DFT results

According to PET-MAD-S 1.6+D3(BJ) (machine-learned potential), triclinic Mg₂Cd₄Hg₂AsTe₇ (P1) (close pair) has an interaction energy of the pair (negative for attraction) of 0.292 eV.

According to optB86b-vdW, triclinic Ba₄BO₇ (P1) (middle pair) (remark: doubtful: it includes the strain energy of another functional's geometry) has an interaction energy of the pair (negative for attraction) of -0.850 eV.

At the r²SCAN level, Sc3Ru3ZnGa8 (Pm-3m) (far pair) (remark: doubtful: the cell, or its vacuum, may be too small for this result) shows an interaction energy of the pair (negative for attraction) of 0.261 eV.

At the r²SCAN+SOC level, triclinic Ru₂Al₁₁Pb (P1) (middle pair) (remark: doubtful: it includes the strain energy of another functional's geometry) shows an interaction energy of the pair (negative for attraction) of -0.243 eV.

According to WC, monoclinic Ga₂Al₄P₅Se (Cm) (far pair) (remark: doubtful: it includes the strain energy of another functional's geometry) has an interaction energy of the pair (negative for attraction) of 0.138 eV.

At the HSE06 level, monoclinic Ta₉Zn₂Pd₂₅ (C2) (far pair) (remark: doubtful: it includes the strain energy of another functional's geometry) shows an interaction energy of the pair (negative for attraction) of 0.465 eV.

According to rVV10, trigonal Nb₂Pt₂S₇Br (P3m1) (middle pair) has an interaction energy of the pair (negative for attraction) of 0.894 eV.

According to vdW-DF-C09, triclinic Sb₁₂Se₂Te₂₁ (P1) (close pair) (remark: doubtful: it includes the strain energy of another functional's geometry) has an interaction energy of the pair (negative for attraction) of -0.406 eV.

At the r²SCAN level, monoclinic Ba₅CaSi₁₂ (C2/m) (far pair) (remark: doubtful: the result may have an error that comes from the set-up or the analysis) shows an interaction energy of the pair (negative for attraction) of -0.054 eV.

At the LDA level, trigonal In₆Ga₂P₂As₅Te (P3m1) (far pair) (remark: doubtful: it includes the strain energy of another functional's geometry) shows an interaction energy of the pair (negative for attraction) of 0.272 eV.

According to PBEsol, monoclinic NbAl₈ (C2/m) (close pair) (remark: doubtful: the cell, or its vacuum, may be too small for this result) has an interaction energy of the pair (negative for attraction) of 0.282 eV.

At the SevenNet-l3i5+D3(BJ) (machine-learned potential) level, monoclinic NiSb₇Te₆ (Cm) (far pair) (remark: doubtful) shows an interaction energy of the pair (negative for attraction) of -0.283 eV.

According to r²SCAN, triclinic Al₅SiAs₂Sb₄ (P1) (close pair) (remark: doubtful: the reference from which the result counts may be unsound) has an interaction energy of the pair (negative for attraction) of 0.031 eV.

According to HSE06, Ag11AuSn4 (Pm) (far pair) (remark: doubtful: it includes the strain energy of another functional's geometry) has an interaction energy of the pair (negative for attraction) of 0.034 eV.

According to LDA, orthorhombic Mg₂₅Sn₂Te₂₇ (Imm2) (middle pair) (remark: doubtful: it includes the strain energy of another functional's geometry) has an interaction energy of the pair (negative for attraction) of -0.052 eV.

According to rev-vdW-DF2, Pd6Bi5AsSb2 (P1) (middle pair) (remark: doubtful: it includes the strain energy of another functional's geometry) has an interaction energy of the pair (negative for attraction) of -0.146 eV.

According to HSE06, monoclinic Mg₃Al₂Pb₁₀S₁₅ (Cm) (far pair) (remark: doubtful: it includes the strain energy of another functional's geometry) has an interaction energy of the pair (negative for attraction) of -0.147 eV.

At the BEEF-vdW level, monoclinic Mg₂Zn₄S₅N (Cm) (middle pair) (remark: doubtful: it includes the strain energy of another functional's geometry) shows an interaction energy of the pair (negative for attraction) of -0.182 eV.

According to PET-MAD-S 1.6 (machine-learned potential), triclinic WTiMo₂Se₇S (P1) (far pair) (remark: doubtful: it includes the strain energy of another functional's geometry) has an interaction energy of the pair (negative for attraction) of 0.064 eV.

According to PBEsol, monoclinic Rb₄Sn₂Te₉I (Cm) (middle pair) (remark: doubtful) has an interaction energy of the pair (negative for attraction) of 0.122 eV.

At the r²SCAN+rVV10 level, triclinic Na₄Ca₂Ge₂ICl₁₁ (P1) (middle pair) shows an interaction energy of the pair (negative for attraction) of -0.036 eV.

At the r²SCAN+rVV10 level, Hf13Re2Te10 (C2/m) (middle pair) (remark: doubtful) shows an interaction energy of the pair (negative for attraction) of 0.346 eV.

At the r²SCAN level, triclinic Ba₄Sr₂O₅N (P1) (middle pair) (remark: doubtful: it includes the strain energy of another functional's geometry) shows an interaction energy of the pair (negative for attraction) of 0.075 eV.

According to PBEsol, triclinic Sn₂Ge₂BSi₇ (P1) (close pair) (remark: doubtful: the reference from which the result counts may be unsound) has an interaction energy of the pair (negative for attraction) of 0.773 eV.